{"compound": "substitutional Cl on the Ni site at the Σ3 (112)[1-10] symmetric tilt grain boundary of CsCl-type NiAl", "system": "solute concentration at the boundary of 1 atom/0.80 nm²", "method": "RPBE", "remark": "not checked against measurements", "E_seg,min (from a substitutional site in bulk NiAl, negative if bound) [eV]": -0.53}